DFT results

r2SCAN+rVV10 predicts that a surface Ti atom (bonded to 8 Si, and to O of the adsorbate; 0.2 Å above the adsorbate-free surface's top heavy atom) beside intact adsorbed OH on TiSi2(001) (Strukturbericht C54, clean surface) (coverage 0.64 per nm²) (remark: the thin slab distorts; the surface is metastable, as it has a lower form) has a minimum bond distance r_min(Ti–Si) of 2.65 Å, a maximum Ti–Si bond length of 2.98 Å and a d(Ti–O_ads) of 1.82 Å.